First-principles data

fluorinated α-Al₂O₃(0001), θ(F) = 15.3 nm⁻², ligand transfer F* + Si(CH3)4 → CH3* + SiF(CH3)3, which hands CH3 to a top Al atom (originally bonded to 3 O and 3 F), 1.37 nm² surface cell
functional: ωB97M-V//r2SCAN+rVV10
remark: not checked against measurements; a surface atom is also pulled from its site
reaction energy before product desorption, relative to the separated reactants: 1.68 eV

an O vacancy near the interface of SiO2 on 4H-SiC(11-20), 1.7 Å into the amorphous SiO2 from interface 2, at a site bonded to 2 Si
functional: HSE06 hybrid DFT
remark: one site in one model; the defect moves or rebonds away from this site; this method missed its lab check
effective electron correlation energy, U_eff, of the defect in charge state +1: -0.10 eV
effective electron correlation energy, U_eff, of the defect in charge state 0: 2.41 eV

O vacancy with added Cl near the amorphous SiO₂/amorphous InGaZnO₄ interface (model 2), 2.3 Å deep in a-InGaZnO₄, measured from interface 1
functional: HSE06 hybrid DFT
remark: one site in one model; not checked against measurements
energy required to remove the Cl atom to a free neutral atom at fixed defect charge +1: 3.64 eV

α-cristobalite SiO₂(101) surface with 4.9 Si-CH₃ groups per nm², surface Si atom (bonded to 3 O and C; 1.7 Å below the surface's top heavy atom; one of 4 alike)
functional: r2SCAN ΔSCF on r2SCAN+rVV10 geometries
remark: its lab check passed, but had no case like this
Si 2p3/2 BE (vs. E_vac, one-point calibration to experiment): 107.06 eV
E_B(Si 2p3/2) − E_B(substrate Si 2p3/2): -0.41 eV
initial-state Si 2p3/2 chemical shift referenced to the substrate signal: -0.40 eV
final-state term of ΔE_B(Si 2p3/2) relative to the substrate peak: -0.01 eV

ZnInGaO4 [R3m], As on Zn's site, ordered model, charge +3, no free-carrier scattering, 1e20 defects/cm³, averaged over directions
functional: r2SCAN + T-matrix and Boltzmann transport
remark: this method missed its lab check on dopants that give free carriers; the defect's scattering is probably a little low; the real, disordered material conducts heat much less well
phonon thermal conductivity at 300 K with mean free paths limited to 20 nm by boundary scattering: 4.37 W/m·K
phonon thermal conductivity at 300 K with mean free paths limited to 100 nm by boundary scattering: 6.83 W/m·K
phonon thermal conductivity at 300 K with mean free paths limited to 1000 nm by boundary scattering: 11.1 W/m·K

pair of neutral Ca and V atoms in vacuum, lowest potential curve found, separated-atom asymptote set to zero
functional: scalar-relativistic PBE0
remark: not checked against measurements
interaction energy at a separation of 1.8 Å: 2.358 eV
interaction energy at a separation of 2 Å: 0.936 eV
interaction energy at a separation of 2.2 Å: 0.240 eV
interaction energy at a separation of 2.4 Å: -0.080 eV

AlHI/Al₃Ti(110) (Al-terminated)
functional: r2SCAN+rVV10//rev-vdW-DF2
remark: the same calculation in rev-vdW-DF2 missed its lab check
formation energy with respect to solid Al and gas-phase HI: -2.03 eV

monoclinic HfO2 [P21/c], interstitial N, charge +2, spin 1/2, about C1 symmetry, nucleus: O with 1 N at 1.35 Å and 3 Hf at 2.21 to 2.43 Å, 1.35 Å from the atom with the most spin
functional: HSE06 hybrid DFT
isotropic ¹⁷O HFCC: -17.2 MHz
A_dip(¹⁷O) (A∥ = A_iso + 2A_dip): -26.4 MHz
¹⁷O quadrupole coupling constant: -11.5 MHz
η_EFG: 0.19
Voronoi spin population of the atom: 0.137 electrons
PAW-sphere s spin population of the atom: 0.002 electrons